Computed values

We ran PBEsol on Al2O3: α-Al2O3 with 1 F and 2 O added, in charge state −1, structure 5428b5 and found that its energy from the start is -0.14 eV.

We ran r²SCAN on HfO2: polar orthorhombic HfO2 with 1 La and 1 Zr added, and 2 Hf and 1 O removed, in charge state −2, structure fa7e35 and found that its energy from the start is -0.48 eV.

When Si: silicon with 1 C and 2 In added, and 2 Si removed, structure 103e9d is calculated with PBEsol, the energy from the start is -0.03 eV.

When SiC: 4H-SiC with 1 C and 1 N added, and 2 Si removed, structure f039b9 is calculated with PBEsol, the energy from the start is -3.60 eV.

When In2O3: In2O3 with 1 Ga, 1 O and 1 H added, and 1 In removed, in charge state +1, structure d258ff is calculated with PBEsol, the energy from the start is -0.01 eV.

When MgO: MgO with 1 C, 1 O and 3 H added, and 1 Mg removed, in charge state +1, structure d65815 is calculated with PBEsol, the energy from the start is 0.27 eV.

We ran PBEsol on ZrO2: monoclinic ZrO2 with 2 O, 1 Si and 1 H added, and 1 Zr removed, in charge state −1, structure e72acb and found that its energy from the start is -0.88 eV.

We ran PBEsol on AlN: AlN with 1 C, 1 Si and 2 H added, and 1 Al and 1 N removed, structure 3f6ef3 and found that its energy from the start is -0.81 eV.